## H/Si(001)-(2×1), H-covered everywhere but the reaction site, reaction PH2* + H* → PH* + H2(g) (elimination from an adsorbed fragment; the group's H leaves with the other site's H) at the two atoms of one dimer (Ge-PH2 and Ge-H), surface cell area 2.36 nm²
rev-vdW-DF2//r²SCAN+rVV10 results
remark: not checked against measurements; a spin crossing wasn't calculated; its electronic state is in doubt
activation barrier: 1.88 eV
overall barrier (largest rise from any state to a later one, desorption included): 1.99 eV

## bare (110) face of tungsten, MoF6 adsorbed on a full inhibitor layer of acetic acid (bound by AcOH → C2H3O2* + ½ H2; 7.4 per nm²), less one molecule per cell,, 1.48 nm² surface unit cell
transition-state theory on r²SCAN+rVV10 results
remark: not checked against measurements; each molecule is taken to wait as the bound ion; the adsorbed precursor is ionized, so this holds only at about one per cell; with estimated vibrations
Arrhenius activation energy of molecular desorption (400 °C): 1.84 eV
log10 of the prefactor of molecular desorption in s⁻¹ (400 °C): 15.3
log10 of the rate constant of molecular desorption in s⁻¹ (250 °C): -2.5
log10 of the rate constant of molecular desorption in s⁻¹ (400 °C): 1.5
log10 of the rate constant of molecular desorption in s⁻¹ (550 °C): 4.0

## a-InGaZnO4 (low density, 5.24 g/cc), O atom (bonded to 2 In, 1 Ga and 1 Zn; to 2 In and 1 Zn without the defect; 3.58 Å from the defect) at interstitial H (charge +1; as a hydroxyl; nearest metals Zn at 2.4 Å, Zn at 2.4 Å, In at 2.7 Å, In at 2.7 Å and In at 2.7 Å)
r2SCAN results
remark: such values missed their lab check; a learned potential made the glass; the sign means little, as η is near 1
quadrupole coupling C_Q of ¹⁷O: 2.90 MHz
field-gradient asymmetry η: 0.95

## slab model of the orthorhombic Pca21 HfO2 (101) surface (free-standing, 8 cation layers), polar axis [001], 1 added O (peroxo) per side per 36 Å² cell
r²SCAN+rVV10 results
remark: not checked against measurements; it may have no barrier to the lower form; only metastable; the k-mesh can miss a band edge
electron affinity (from the bulk band edge, polarization's positive face): 1.98 eV
electron affinity (from the bulk band edge, polarization's negative face): 4.13 eV

## reaction of Si(OCH3)4 with Si2H6 to form CH3OSi(OCH3)(SiH3)OCH3 and SiH3OCH3 in the gas phase
PW6B95-D3(BJ)//ωB97X-D3(BJ) results
remark: not checked against measurements
activation enthalpy at 298 K (from separated reactants, singlet path): 164.3 kJ/mol

## gas-phase dissociative ionization e⁻ + SnH3Et → SnH3 + C2H5⁺ + 2 e⁻
B2GP-PLYP-D3(BJ)//ωB97X-D3(BJ) results
remark: not checked against measurements
thermochemical threshold energy at 0 K: 10.81 eV

## a free-standing (211) film of 4 cation layers cut from antipolar orthorhombic (Pbca) Hf0.5Zr0.5O2, indexed on a 10.0 × 5.2 × 5.1 Å cell, Hf and Zr in alternate planes, bare
r²SCAN+rVV10 results
remark: not checked against measurements
mean bond length of O bound to 2 cations (at the face with the lower vacuum level): 1.99 Å
mean Bader charge of O bound to 2 cations (at the face with the lower vacuum level): -1.26 e
mean bond length of O bound to 3 cations (at the face with the lower vacuum level): 2.16 Å
mean Bader charge of O bound to 3 cations (at the face with the lower vacuum level): -1.34 e
mean bond length of O bound to 4 cations (at the face with the lower vacuum level): 2.18 Å
mean Bader charge of O bound to 4 cations (at the face with the lower vacuum level): -1.34 e

## H diffusion along the [1-210] symmetric tilt boundary with a (10-11) boundary plane in hcp Ru
r2SCAN results
remark: this method missed its lab check
activation energy including any defect formation (along [1-210]): 0.38 eV
activation energy including any defect formation (along [10-1-2]): 0.68 eV
activation energy in the easiest direction minus the bulk's: -0.14 eV
activation energy in the easiest direction minus the bulk's, plus the segregation energy: -0.20 eV

## AlN (wurtzite), Sb content 33.3% of cation sites, unstressed single-domain crystal, disorder represented by a single Al32Sb16N48 quasirandom cell
HSE06 results
remark: not checked against measurements
piezoelectric constant e31: 0.05 C/m²
piezoelectric constant e15: -0.18 C/m²
piezoelectric constant e31,f of a clamped film: -0.13 C/m²

## the reaction CH2C(O)O* + O* → CHC(O)O* + OH* on Rh(211)
RPBE//rev-vdW-DF2 results
activation barrier from the separately adsorbed reactants: 1.68 eV

## Mn_Hf at the 180° domain wall on (010) in polar orthorhombic Hf0.5Zr0.5O2 (space group Pca2_1), X_2^- mode changes sign across the DW, polar layers unshifted (locally Pbca), [001] layered cation ordering, q = 0, site (0, 0, 0) in the nonpolar reference cell, 1 defect/53 Å² of DW
PBEsol on r²SCAN+rVV10 geometries results
remark: not checked against measurements
binding energy to the wall (positive if they attract): -0.001 eV
size of its energy difference between the two domains: 0.000 eV

## Ge(100)-(2×1)-H phase with all dimers doubly occupied as H–Ge–Ge–H, band of the antisymmetric N-C stretch of CH3 bonded to N (mixed with the skeletal bend at Hf bonded to Ge and three N; rock of CH3 bonded to N; 3 modes per cell) at the reacting site after the step Ge-H* + Hf(NMe2)4 → Ge-Hf(NMe2)3* + HNMe2, 1.3 nm² supercell
rev-vdW-DF2 results
remark: the product may have lower forms
harmonic wavenumber (intensity-weighted mean): 1155 cm-1

## hydroxylated anatase TiO2(001) bearing 4.7 terminal OH groups per nm², etch step *Ti + *OH + HF(g) + H2O(g) → *Ti-F + H2O(g) + H2O(g) (HF turning OH into H2O, with H2O as the proton's relay), surface unit cell of 1.28 nm²
RPBE//r²SCAN+rVV10 results
remark: not checked against measurements; other bonds change too
reaction energy (from the separated reactants to the separated products): -0.52 eV
reaction energy (from the separated reactants to the adsorbed products, before desorption): -0.38 eV
desorption energy of both gaseous products: -0.14 eV

## H2 adsorbed on Mo(321) precovered with 10.8 O per nm², 1.11 nm² cell
rev-vdW-DF2 results
H-H bond length within the adsorbate: 0.76 Å

## vapor-phase ligand metathesis of IrCl(CO)3 with BH3 giving IrH(CO)3 and BH2Cl
ωB97X-D3(BJ) results
Ir-H distance (new bond in the first product): 1.65 Å
Ir-H Mayer bond order (new bond in the first product): 0.78
Hirshfeld charge on the Ir in the first product: -0.10 e

## breakup of free AcOH⁺ into the CH3⁺ fragment ion and its neutral partner HOCO, parent molecule: acetic acid
ωB97M-V//ωB97X-D3(BJ) results
remark: not checked against measurements
dissociation energy at 0 K: 3.39 eV